Simulation summary

1. tetragonal Ba$_{2}$Pt$_{4}$GaSb$_{3}$ (space group P$\bar{4}$m2, No. 115): r2SCAN meta-GGA energy of formation -0.89 eV per atom
2. cubic Rb$_{2}$KMnH$_{6}$ (space group Fm$\bar{3}$m, No. 225): r2SCAN meta-GGA mean Bader charge (Rb) 0.79 e, mean Bader charge (K) 0.79 e, mean Bader charge (Mn) 1.00 e, mean Bader charge (H) -0.56 e
3. monoclinic Ag$_{6}$AtCl$_{5}$ (space group C2/m, No. 12): HSE06 hybrid DFT calculated least direct gap 1.95 eV, calculated band gap with spin-orbit coupling 1.54 eV, calculated least direct gap with spin-orbit coupling 1.64 eV
4. tetragonal Ti$_{2}$IrPtCu$_{2}$In$_{2}$ (space group P$\bar{4}$m2, No. 115): r2SCAN meta-GGA calculated band gap 0.00 eV
5. orthorhombic KCuAlF$_{6}$ (space group Pnma, No. 62): r2SCAN meta-GGA calculated least direct gap 1.38 eV
6. Ca3CuGa3Si2 (space group P-62m): r2SCAN meta-GGA colour CIELAB (L*) 84, colour CIELAB (a*) -3, colour CIELAB (b*) 6, colour CIELAB (C*) 7
7. La4RhGe3 (space group Pmm2): r2SCAN meta-GGA resistivity times mean free path along worst axis 58.5 ×10⁻¹⁶ Ω m², spin polarisation of current -10 %
8. orthorhombic magnesium hydroxyfluoride (Mg(OH)F) (space group P2$_{1}$2$_{1}$2$_{1}$, No. 19): r2SCAN meta-GGA hole mass (along c) 2.8 m_e, hole mass (along b) 7.2 m_e, hole mass (along a) 9.7 m_e